Calculated properties

crystal; symmetry; method; formation energy [eV/atom]
hexagonal Nb4CdGaC2; P-6m2, no. 187; PBEsol; -0.53